Computed values

1. Ga2In3YN6 (Amm2, No. 38): DFT (PBEsol) theoretical density 7.593 g cm⁻³, average nearest-neighbor distance 2.137 Å, length of lattice vector a 4.625 Å, lattice constant b 4.632 Å, unit cell dimension c 13.41 Å, mean bond length between the Y site and its 6 nearest neighbours 2.328 Å
2. MnFeCo3Ni3 (P4mm, No. 99), +4.5% uniaxial strain parallel to [001]: WC total magnetic moment per atom 1.33 μB per atom
3. La2Cu2I (P-6m2, No. 187): DFT (PBEsol) enthalpy of formation -0.65 eV/atom
4. Sr2RuNbO6 (P4/mmm, No. 123): DFT (PBE) length of lattice vector a 4.027 Å, unit cell dimension c 7.960 Å, theoretical density 5.983 g cm⁻³, average nearest-neighbor distance 2.134 Å
5. Hg6STe5 (Cm): Stillinger-Weber (force field) (remark: without LO-TO splitting) ω_max(Γ) 318 cm^-1
6. ordered Zr0.8Ti0.2O2 (R-3m, No. 166): DFT (PBEsol) enthalpy of formation -3.35 eV/atom
7. bcc Fe (Im-3m), +3% biaxial strain in the (001) plane: revTPSS near-Fermi-level density of states (DOS, window half-width ≈ 0.2 eV) 0.966 states/eV per atom, average electron speed at the Fermi level 3.852 10⁵ m/s, DOS spin polarization near EF 38.63 %, max. atomic spin moment ms 2.214 Bohr magnetons, strain energy 18.64 meV atom⁻¹, average in-plane stress (tensile positive) 8.784 GPa; vs observed: unstrained Fe (bcc, Im-3m): ordered moment = 2.22 μB (for Fe, polarised neutron diffraction)
8. ordered Cd0.5Zn0.5S (P3m1, No. 156), +2% (10-10) biaxial strain: MACE-MPA-0 (machine-learned potential) strain energy 5.555 meV atom⁻¹, average in-plane stress (tensile positive) 1.900 GPa
9. HfSiC2 (P6_3mc, No. 186), -1.5% uniaxial strain parallel to [11-20]: DFT (PBEsol) volume 12.9 Å³/atom
10. AuSi4 (Ccce): DFT (PBE) (remark: doubtful: it includes the strain energy of another functional's geometry) enthalpy of formation 0.28 eV/atom
11. C15 CaPt2 (Fd-3m): AM05 near-Fermi-level density of states (DOS, window half-width ≈ 0.2 eV) 0.705 states/eV per atom
12. MnGa2SiO6 (P-6m2, No. 187): PET-OMat-S (machine-learned potential) volume 11.1 Å³/atom
13. Bi2O2Se (I4/mmm, No. 139), +1.6% (110) biaxial strain: RPBE calculated band gap Eg 0.26 eV
14. TiCl4 (P2/c, No. 13), at the lattice parameters of ZrCl4: PBE+D3(BJ) (remark: without LO-TO splitting) ω_max(Γ) 437 cm^-1
15. Mo3Ru3P2 (Pm, No. 6), 6 GPa: PET-MAD-S 1.6 (machine-learned potential) volume 13.9 Å³/atom
16. HfZr2TiSi4 (Pm), -3% biaxial strain in the (001) plane: DFT (PBEsol) calculated band gap Eg 0.00 eV